Within r2SCAN, Zr3TaGe2 (P-3m1) is found to have a ρ of 8.792 g/cm^3, an average nearest-neighbor distance of 2.797 angstrom, a cell parameter a of 4.785 angstrom, a unit cell dimension c of 5.715 angstrom and a mean distance d_avg of the 11 nearest atoms from the Ge site of 2.973 angstrom.
Within r2SCAN, cubic LaSn (Pm-3m) is found to have a ρ of 6.822 g/cm^3, an average nearest-neighbor distance of 3.441 angstrom, a cell parameter a of 3.973 angstrom and a mean distance d_avg of the 8 nearest atoms from the Sn site of 3.441 angstrom.
monoclinic SrO6Br2 (C2/c) was studied in r2SCAN, where its ρ equals 3.860 g/cm^3, its average nearest-neighbor distance equals 1.774 angstrom, its cell parameter a equals 11.81 angstrom, its b-axis lattice constant equals 7.884 angstrom, its unit cell dimension c equals 8.105 angstrom and its conventional-cell β equals 128.5 °.
TaMo2 (Fd-3m) was studied in r2SCAN (remark: doubtful), where its ρ equals 12.18 g/cm^3.